Calculated properties

PBEsol predicts that a NbPt₃(100) slab in Pmmn, orthorhombic (4.6 Å thick) has a density of states within about 0.2 eV of the Fermi level of 0.926 states/eV per atom.
TASK predicts that a W₆Mo(100) slab in I4/mmm, tetragonal (7.9 Å thick) has a density of states within about 0.2 eV of the Fermi level of 0.921 states/eV per atom.
PBEsol gives a neutral Ni-on-Al antisite in Ni3Cu2Al in P-3 (36-atom cell, from the pure elements) a formation energy of 1.91 eV.
r²SCAN+D4 predicts that mercury substituting for silver (Hg_Ag) in AgC₄N₃ in Ima2, orthorhombic (1/4 substitution) has a net spin moment of the cell of 1 μB and a largest spin moment on one atom of 0.290 μB.
r²SCAN+rVV10 predicts that a Mg₄Rh₃Cu(100) slab in I4/mmm, tetragonal (6.6 Å thick) has a density of states within about 0.2 eV of the Fermi level of 0.515 states/eV per atom.
HSE06 predicts that Sr substituting for La in LaAl3O6 in C2/c (1 in 4) has a substitution energy of 4.40 eV.
PBEsol gives a neutral native tin interstitial (Snᵢ) in Pb₂CdSn₃S₆ in P1̄, triclinic (simulation box of 36 atoms) a largest shift of a host atom of 0.960 Å.
r2SCAN gives indium substituting for scandium (In_Sc) (site 3 of 3) in Sc₅S₆ in C2/m, monoclinic (1/15 substitution) a substitution energy of 4.33 eV.
PBEsol+DMFT predicts that LaCrP₂O₈ in P3̄, trigonal has a largest lasting moment of a d shell in the paramagnet of 2.939 μB and a largest instantaneous moment of a d shell of 3.071 μB.
r2SCAN predicts that H substituting for N in Al6C3N2 in R-3m (1 in 8) has a substitution energy of 4.49 eV.
r2SCAN gives ZrPt₅ in P2/m, monoclinic a density of states within about 0.4 eV of the Fermi level of 0.709 states/eV per atom.
r2SCAN predicts that bismuth substituting for silicon (Bi_Si) in KLaSiSe₄ in P2₁, monoclinic (1/4 substitution) has a lattice constant a of 7.025 Å, a lattice constant b of 7.170 Å, a lattice constant c of 9.052 Å, a mean distance from the doped site to its 4 nearest neighbours of 2.684 Å and a change in volume per atom of 4.026 %.
PBEsol predicts that the (101) surface of AgCu5Zn4 in P4/mmm (11.4 Å film) has a surface energy of 1.60 J/m2.
r²SCANh gives Li substituting for Zn in MgZnO2 in I-42d (under +0.75% of biaxial strain in the (001) plane, 12.5% Li) (remark: doubtful: the moment doesn't fit the electron count, so bands are partly filled on this k-mesh) a computed widest gap near the Fermi level of 3.368 eV, a computed gap between filled and empty levels of 0.000 eV, a net spin moment of the cell of 0.737 μB and a largest spin moment on one atom of 0.106 μB. Experiment gives Mg0.5Zn0.5O (alloy) a band gap of 4.5 eV (film, metastable solid solution).
r2SCAN gives zirconium substituting for tantalum (Zr_Ta) in Hf₂Ta₂V₃C₇ in R3̄m, rhombohedral (Zr doping level: 16.7%) a density of states within about 0.4 eV of the Fermi level of 0.391 states/eV per atom.
HSE06 gives LiLuTe₂ in R3̄m, rhombohedral a lattice constant a of 4.272 Å, a lattice constant c of 21.05 Å, a density of 6.545 g/cm³, a mean distance to the nearest neighbour of 3.025 Å and a shortest distance between two atoms of 3.023 Å.